First-principles data

1. Mn at the Σ7 (321)[-111] symmetric tilt grain boundary in bcc Mo, Mo substitutional site, 2.9 Å off the boundary plane, 1 solute/0.93 nm²: r²SCAN (remark: this method missed its lab check) E_seg vs. substitutional solute in bulk Mo (E_seg < 0: segregation favored) -0.03 eV